Formula & Case & Method & Remark & E$_{removal}$ (easiest site found, any ligands from the surface) [eV] \\
\hline
rearranged form of bare C54-TiSi2(001), after adsorbing 0.6 H per nm² & removal of one surface atom as Ti(g), in-plane supercell area: 1.57 nm2 & RPBE//r2SCAN+rVV10 & not checked against measurements; an upper bound & 6.61 \\